TiTa8 (100) [I4/mmm], 4.9 Å film by PBEsol → workfunction 3.80 eV
Ca2NiCu (11-20) [R3m], 4.0 Å film by WC → workfunction 2.67 eV
NbRu3Ge2 (110) [P4/mmm], 10.6 Å film by HSE06 → workfunction 4.47 eV
V2Pd5 (001) [C2/c], 10.5 Å film by HSE06 (remark: doubtful) → workfunction 4.21 eV
SrYSe2F [P4/nmm], (100) surface, 6.1 Å film by r2SCAN → workfunction 4.93 eV
Ta4SnC2P, (11-20)-oriented slab, about 8 Å thick (on the ordered crystal's own axes), with Ge for the outermost Sn by PBEsol → workfunction 4.24 eV
GaBi2 (110) [I4/mmm], 13.2 Å film by r²SCAN+SOC → workfunction 4.00 eV
TeSe (001) [P2_12_12_1], 11.0 Å film by TASK (remark: doubtful) → workfunction 4.84 eV
LaRhSb2 (101) [P4/nmm], 12.0 Å film by LDA → workfunction 4.31 eV
MgScNiCu (110) [F-43m], 6.6 Å film by TASK → workfunction 3.43 eV
PtPdTe3S, Au substituting for Pt in a sheet, 1 in 4 by r2SCAN (remark: doubtful) → workfunction 4.44 eV
Ti3PdNi2 (101) [P4/mmm], 10.8 Å film by r²SCAN+rVV10 → workfunction 4.26 eV
Nb3Br8, neutral Br vacancy (site 3 of 4) in a sheet, 33-atom cell by PBEsol (remark: doubtful) → workfunction 4.41 eV
Sr2Ca2In2N (110) [I4_1/amd], 5.5 Å film by PBEsol → workfunction 2.72 eV
MgAl2GeN4 (100) [I-42m], 4.5 Å film by LDA → workfunction 6.01 eV
CrB-type NbB (100), 9.8 Å film by LDA → workfunction 4.26 eV; vs expt.: NbB (Cmcm): work function 3.61 eV (298 K)